According to PBEsol, C diffusion along the Σ11 symmetric tilt grain boundary of fcc Cu with boundary plane (332) and tilt axis [1$\bar{1}$0] (remark: the same calculation in r2SCAN missed its lab check) has a segregation energy from the energetically most favorable site in bulk copper (negative if exothermic) of -0.96 eV.